Computed values

1. trigonal SnPt2S4Se2 (P3m1), under biaxial strain of -0.75% in the (0001) plane: PET-MAD-S 1.6+D3(BJ) (machine-learned potential) E(ε) − E(0) 1.342 meV atom⁻¹, average of the two in-plane principal stresses (tension taken as positive) -1.358 GPa
2. SrZrSbPO8 (Cm), on the lattice of SrZrSbAsO8: HSE06 hybrid DFT (remark: doubtful) orientationally averaged effective hole mass (harmonic average) 4.857 mₑ
3. Ni3CoSn3 (Cm): optPBE-vdW (remark: doubtful: it includes the strain energy of another functional's geometry) enthalpy of formation 0.01 eV per atom
4. Ca2IrO4 (I4/mmm), on the lattice of Sr2IrO4: DFT-LDA N(E) within ~0.2 eV of EF 0.524 states/eV per atom
5. Cs2Li2NiPdSe4 (Pmm2): r2SCAN+rVV10 (remark: doubtful) orientationally averaged effective hole mass (harmonic average) 1.852 mₑ
6. TiAu4 (I4/m), -1% biaxial strain in the (001) plane: PET-MAD-S 1.6 (machine-learned potential) mean atomic volume 17.0 Å³ per atom
7. orthorhombic LaCo2P (Cmmm), AFM, alternating (100) planes: r2SCAN meta-GGA N(E) within ~0.4 eV of EF 0.651 states/eV per atom, maximum spin magnetic moment on a single atom 0.737 Bohr magnetons
8. tetragonal ordered Mg0.5Cd0.5TlF3 (P4/mmm): HSE06+BSE 589 nm refractive index with excitonic contributions included 1.902